DFT results

When tetragonal MgKAsO4 (I-4, No. 82) is calculated with TM, the formation energy from the elements is -1.98 eV atom⁻¹.